Computed values

RuAl3 in No. 63 | r2SCAN meta-GGA | spectral reflectance R(λ) at 450 nm: 45 % | spectral reflectance R(λ) at 550 nm: 43 % | spectral reflectance R(λ) at 633 nm: 46 % | spectral reflectance R(λ) at 650 nm: 47 %
K3LaCe2S6 in No. 12 | r²SCAN+rVV10 | μ0M: 0.069 T
CrAu8 in No. 139 | r2SCAN meta-GGA | imaginary part of the interband dielectric function at 3 eV: 8.2 | imaginary part of the interband dielectric function at 5 eV: 5.6
Y2Nb2GeSi in No. 99 | r2SCAN meta-GGA | modulus of the germanium nuclear quadrupole coupling e²Qq/h: 1.22 MHz | highest zero-field quadrupole resonance frequency of the Ge nuclei: 0.203 MHz | Vzz(Si): -0.29 ×10²¹ V/m² | asymmetry parameter of the electric field gradient at Si: 0.00
Ca2Pd6B in Fm-3m | r2SCAN meta-GGA | plasma frequency: 4.06 eV | vF,rms: 6.75 ×10⁵ m/s | resistivity–mean free path product (ρλ): 21.2 ×10⁻¹⁶ Ω m²
BaSr4Au2O8 in I4/mmm | r²SCAN shifted to the HSE06 gap | lowest photon energy with direct absorption coefficient α_dir ≥ 1 μm⁻¹: 4.06 eV | calculated E_onset − Eg: 1.04 eV | lowest photon energy with direct absorption coefficient α_dir ≥ 10 μm⁻¹: 4.96 eV | absorption coefficient at 589 nm from direct transitions: 0.00 per μm | photovoltaic efficiency limit of a 0.5 μm film from direct optical transitions: 0.3 %
Ca2InGa in No. 123 | r2SCAN meta-GGA | volume: 26 Å^3/atom
RbLiNbCl6 in No. 163 | r²SCAN+rVV10 | hole eff. mass (ab plane): 15 m₀ | c-axis hole effective mass: 44 m₀